{"formula": "clean Cu(111) surface", "case": "Si atom (in C2H6ClSi; bonded to 2 C and Cl, and to 3 Cu of the surface) of reacted SiMe2Cl2 (split into C2H6ClSi (on Cu) and Cl (on Cu)), adsorption density 1.14 nm⁻²", "xc": "r2SCAN ΔSCF on r2SCAN+rVV10 geometries", "remark": "not checked against measurements; other products may be lower", "core-level Si 2p3/2 binding-energy shift (relative to Si bonded to 2 C and 2 Cl in gaseous SiMe2Cl2, after adding the adsorbate-free surface's work function) [eV]": -2.87, "initial-state part of the Si 2p3/2 shift (relative to Si bonded to 2 C and 2 Cl in gaseous SiMe2Cl2, after adding the adsorbate-free surface's work function) [eV]": -0.05, "final-state (screening) part of the Si 2p3/2 shift (relative to Si bonded to 2 C and 2 Cl in gaseous SiMe2Cl2, after adding the adsorbate-free surface's work function) [eV]": -2.82}
{"formula": "clean m-ZrO2(-111)", "case": "Si atom (bonded to N and 3 C; one of 2 alike) of intact adsorbed SiMe3(NHSiMe3), adsorption density 0.75 nm⁻²", "xc": "PBEsol ΔSCF on r2SCAN+rVV10 geometries", "remark": "not checked against measurements; at best metastable, as a reacted form is lower", "core-level Si 2p3/2 binding-energy shift (relative to Si bonded to N and 3 C in gaseous SiMe3(NHSiMe3)) [eV]": 0.09}
{"formula": "clean α-Al2O3(0001) surface", "case": "Si atom (in C3H9Si; bonded to 3 C, and to O of the surface) of the adsorbed product of the step SiMe3(NMe2) → SiMe3* + NMe2*, adsorption density 0.73 nm⁻²", "xc": "HSE06 ΔSCF on r2SCAN+rVV10 geometries", "remark": "not checked against measurements; the product may have lower forms", "chemical shift of the silicon 2p3/2 binding energy relative to Si with one N and 3 C neighbours in N,N-dimethyltrimethylsilylamine vapour [eV]": -0.49}
{"formula": "bare (0001)-oriented β-Si3N4 surface", "case": "Si atom (in C3H8Si; bonded to 3 C, and to N of the surface) of reacted SiMe3Cl (split into C3H8Si (on N and Si), H (on N) and Cl (on Si)), adsorption density 0.67 nm⁻²", "xc": "PBEsol ΔSCF on r2SCAN+rVV10 geometries", "remark": "not checked against measurements; the surface is metastable, as it has a lower form; other products may be lower", "Si 2p3/2 XPS chemical shift vs. Si bonded to 3 C and one Cl in gas-phase TMCS [eV]": -0.76}
{"formula": "α-cristobalite SiO2 (101) with silanol number αOH = 4.9 nm⁻² (single silanols)", "case": "Si atom (in a molecule with no bond to the surface; bonded to O and 3 C) of intact adsorbed SiMe3(OMe), adsorption density 0.61 nm⁻²", "xc": "PBEsol ΔSCF on r2SCAN+rVV10 geometries", "remark": "not checked against measurements", "core-level Si 2p3/2 binding-energy shift (relative to Si bonded to O and 3 C in gaseous SiMe3(OMe)) [eV]": 0.13}
{"formula": "Ir(111), with a quarter layer of O in fcc hollows (2×2)", "case": "Si atom (in C3H9Si; bonded to 3 C, and to O of the surface) of reacted SiMe3Cl (split into C3H9Si (on O) and Cl (on Ir)), coverage 0.98 per nm²", "xc": "PBEsol ΔSCF on r2SCAN+rVV10 geometries", "remark": "not checked against measurements; other products may be lower", "Si 2p3/2 core-level shift relative to Si bonded to 3 C and Cl in gas-phase SiMe3Cl (adsorbate-free surface's work function added) [eV]": -1.02}
{"formula": "bare Si(100) p(2×2) surface with tilted dimers", "case": "Si atom (in H8NSi3; bonded to 3 H and N; Si-N 1.75 Å) of reacted trisilylamine (split into H8NSi3 (on Si) and H (on Si)), adsorption density 0.85 nm⁻²", "xc": "r2SCAN ΔSCF on r2SCAN+rVV10 geometries", "remark": "not checked against measurements; other products may be lower", "Si 2p3/2 photoelectron binding-energy shift ΔEb, taking Si bonded to 3 H and N in gaseous SiH3(NSi2H6) as zero [eV]": -0.49, "initial-state part of the Si 2p3/2 shift (relative to Si bonded to 3 H and N in gaseous SiH3(NSi2H6)) [eV]": 0.90, "final-state (screening) part of the Si 2p3/2 shift (relative to Si bonded to 3 H and N in gaseous SiH3(NSi2H6)) [eV]": -1.39}
{"formula": "bare amorphous InGaZnO4", "case": "Si atom (bonded to 3 Cl, and to O of the surface) of intact adsorbed SiHCl3, coverage 0.86 per nm²", "xc": "HSE06 ΔSCF on r2SCAN+rVV10 geometries", "remark": "not checked against measurements; one small patch, and a learned potential made the glass; partly dissociated, with a bond stretched by over 18%; at best metastable, as a reacted form is lower", "Si 2p3/2 binding energy shift vs. gaseous SiHCl3 (reference Si bonded to H and 3 Cl) [eV]": -0.20}
{"formula": "fluorinated (-111) face of monoclinic-phase HfO2 carrying 18.3 fluorine atoms per square nanometer", "case": "Si atom (bonded to N and 3 C) of intact adsorbed SiMe3(NMe2), adsorption density 0.76 nm⁻²", "xc": "HSE06 ΔSCF on r2SCAN+rVV10 geometries", "remark": "not checked against measurements; the surface is metastable, as it has a lower form; a bond of the surface opens", "chemical shift of the silicon 2p3/2 binding energy relative to Si with one N and 3 C neighbours in N,N-dimethyltrimethylsilylamine vapour [eV]": 2.31}
{"formula": "bare RuAl(110)", "case": "Si atom (in C2H6Si; bonded to 2 C, and to 2 Ru of the surface) of reacted SiHMe3 (split into C2H6Si (on Ru), H (on Ru) and CH3 (on Ru)), coverage 1.00 per nm²", "xc": "r2SCAN ΔSCF on r2SCAN+rVV10 geometries", "remark": "not checked against measurements; other products may be lower", "core-level Si 2p3/2 binding-energy shift (relative to Si bonded to H and 3 C in gaseous SiHMe3, after adding the adsorbate-free surface's work function) [eV]": -1.87, "initial-state part of the Si 2p3/2 shift (relative to Si bonded to H and 3 C in gaseous SiHMe3, after adding the adsorbate-free surface's work function) [eV]": 1.14, "final-state (screening) part of the Si 2p3/2 shift (relative to Si bonded to H and 3 C in gaseous SiHMe3, after adding the adsorbate-free surface's work function) [eV]": -3.01}
{"formula": "(0001) face of ruthenium with 25% of its hcp hollows filled by oxygen in a 2×2 superstructure", "case": "Si atom (in Cl2Si; bonded to 2 Cl, and to O and Ru of the surface) of reacted SiHCl3 (split into Cl2Si (on O and Ru), H (on Ru) and Cl (on Ru)), adsorption density 0.99 nm⁻²", "xc": "r2SCAN ΔSCF on r2SCAN+rVV10 geometries", "remark": "not checked against measurements; other products may be lower", "ΔBE(Si 2p3/2) vs. Si bonded to H and 3 Cl in SiHCl3(g) (adsorbate-free surface work function added) [eV]": -3.69, "initial-state part of the Si 2p3/2 shift (relative to Si bonded to H and 3 Cl in gaseous SiHCl3, after adding the adsorbate-free surface's work function) [eV]": -0.81, "final-state (screening) part of the Si 2p3/2 shift (relative to Si bonded to H and 3 Cl in gaseous SiHCl3, after adding the adsorbate-free surface's work function) [eV]": -2.88}
{"formula": "clean Mo(110) surface", "case": "Si atom (bonded to O and 3 C) of intact adsorbed SiMe3(OMe), adsorption density 0.89 nm⁻²", "xc": "PBEsol ΔSCF on r2SCAN+rVV10 geometries", "remark": "not checked against measurements; the hole is probably overscreened in this small cell", "core-level Si 2p3/2 binding-energy shift (relative to Si bonded to O and 3 C in gaseous SiMe3(OMe), after adding the adsorbate-free surface's work function) [eV]": 0.04}